{"compound": "full-Heusler MnRu2Sb", "system": "Fe_Mn center, 1-in-8 replacement", "method": "LDA", "average DOS within approximately ±0.4 eV of the Fermi level [states/eV per atom]": 0.653, "spin polarization near EF [%]": 54.05, "total spin magnetic moment of the cell [μ_B]": 32.31, "maximum local spin moment [μ_B]": 3.322}
{"compound": "La6In2Au10Ag3Ga9", "space_group": "C2", "system": "intermediate pair configuration", "method": "PBEsol", "average DOS within approximately ±0.4 eV of the Fermi level [states/eV per atom]": 0.546}
{"compound": "YCu3P2", "space_group": "P-1", "system": "neutral V_P center (5-fold site), 24-atom simulation cell", "method": "HSE06", "average DOS within approximately ±0.4 eV of the Fermi level [states/eV per atom]": 0.186}
{"compound": "δ′-NbN", "space_group": "P63/mmc", "system": "Se substituting for N, 1 in 18", "method": "HSE12s", "average DOS within approximately ±0.4 eV of the Fermi level [states/eV per atom]": 0.144}
{"compound": "Zr2PdAl", "space_group": "P4/mmm", "method": "rev-vdW-DF2", "average DOS within approximately ±0.4 eV of the Fermi level [states/eV per atom]": 0.760}
{"compound": "VTaO4", "space_group": "I-4m2", "system": "Ni_V center, 1-in-5 replacement", "method": "PBEsol", "average DOS within approximately ±0.4 eV of the Fermi level [states/eV per atom]": 0.448, "spin polarization near EF [%]": 59.31, "total spin magnetic moment of the cell [μ_B]": 8.194, "maximum local spin moment [μ_B]": 1.331}
{"compound": "Sc4Co3RuC8", "space_group": "I-42m", "method": "HSE06", "average DOS within approximately ±0.4 eV of the Fermi level [states/eV per atom]": 0.205, "ScRuC2–ScCoC2 mixing energy (P4/nmm endmembers as reference) [meV atom⁻¹]": 2.988}
{"compound": "CsCl-type CoGa", "system": "In_Ga center, 1-in-16 replacement", "method": "r²SCAN", "average DOS within approximately ±0.4 eV of the Fermi level [states/eV per atom]": 0.604}
{"compound": "MnCoGe", "space_group": "P63/mmc", "system": "Ru substituting for Co, 1 in 12", "method": "PBEsol", "average DOS within approximately ±0.4 eV of the Fermi level [states/eV per atom]": 0.776, "spin polarization near EF [%]": -10.26, "total spin magnetic moment of the cell [μ_B]": 34.72, "maximum local spin moment [μ_B]": 2.537}
{"compound": "TiMo2TaS8", "space_group": "P-6m2", "system": "neutral V_Mo center, 36-atom simulation cell", "method": "HSE06", "average DOS within approximately ±0.4 eV of the Fermi level [states/eV per atom]": 0.197}
{"compound": "Nb3Au2", "space_group": "I4/mmm", "method": "SG4", "average DOS within approximately ±0.4 eV of the Fermi level [states/eV per atom]": 0.650}
{"compound": "CaPd4Ga6", "space_group": "P-6m2", "method": "rev-vdW-DF2", "average DOS within approximately ±0.4 eV of the Fermi level [states/eV per atom]": 0.358}
{"compound": "Hf3ZrS7Te", "space_group": "Pm", "system": "neutral Zr_Hf center (next to 4 S), 24-atom simulation cell", "method": "MGGAC", "remark": "doubtful: the average over energy may be far from the value at the Fermi level itself, and can even change the other way", "average DOS within approximately ±0.4 eV of the Fermi level [states/eV per atom]": 0.097}
{"compound": "Nb3CN2", "space_group": "Cmc2_1", "system": "neutral V_Nb center (next to 1 C and 5 N), 24-atom simulation cell", "method": "vdW-DF3-opt1", "average DOS within approximately ±0.4 eV of the Fermi level [states/eV per atom]": 0.354}
{"compound": "Ga3PAs2", "space_group": "C2/m", "method": "PBEsol", "average DOS within approximately ±0.4 eV of the Fermi level [states/eV per atom]": 0.470, "G_VRH [GPa]": 29.28, "Young's modulus E in the Hill approximation [GPa]": 78.99, "Poisson's ratio (Hill)": 0.349, "polycrystalline longitudinal elastic wave velocity vl [km/s]": 4.574, "transverse wave speed cT in a polycrystalline solid [km/s]": 2.204}
{"compound": "β1-Cu3Al", "space_group": "Fm-3m", "method": "WC", "average DOS within approximately ±0.4 eV of the Fermi level [states/eV per atom]": 0.274}
{"compound": "ZrTaAlC", "space_group": "Imm2", "method": "r2SCAN+D3(BJ)-ATM+SOC", "average DOS within approximately ±0.4 eV of the Fermi level [states/eV per atom]": 0.317}
{"compound": "CaNi4Ga8", "space_group": "C2/m", "system": "Cd substituting for Ga (site 3 of 4), 1 in 16", "method": "LDA", "average DOS within approximately ±0.4 eV of the Fermi level [states/eV per atom]": 0.395}
{"compound": "NiAs-type ScTe", "space_group": "P6_3/mmc", "system": "Hf_Sc center, 1-in-24 replacement", "method": "HSE12s", "average DOS within approximately ±0.4 eV of the Fermi level [states/eV per atom]": 0.556}
{"compound": "ScRhPtSn", "space_group": "I-4m2", "system": "Fe_Rh center, 1-in-8 replacement", "method": "HSE06", "average DOS within approximately ±0.4 eV of the Fermi level [states/eV per atom]": 0.251}
{"compound": "MgScNi", "space_group": "P4/mmm", "system": "neutral V_Sc center, 24-atom simulation cell", "method": "r²SCAN", "average DOS within approximately ±0.4 eV of the Fermi level [states/eV per atom]": 0.595}
{"compound": "TiTaRu4Al2", "space_group": "P4/mmm", "system": "neutral V_Al center (site 2 of 2), 32-atom simulation cell", "method": "SOGGA", "average DOS within approximately ±0.4 eV of the Fermi level [states/eV per atom]": 0.727}
{"compound": "ScPdCuSn", "space_group": "F-43m", "method": "r2SCAN+rVV10", "average DOS within approximately ±0.4 eV of the Fermi level [states/eV per atom]": 0.334}
{"compound": "Co3Al3Si", "space_group": "R-3m", "system": "neutral Si_Co center, 28-atom simulation cell", "method": "r²SCAN", "average DOS within approximately ±0.4 eV of the Fermi level [states/eV per atom]": 0.408, "spin polarization near EF [%]": 3.26, "total spin magnetic moment of the cell [μ_B]": 4.33, "maximum local spin moment [μ_B]": 0.571}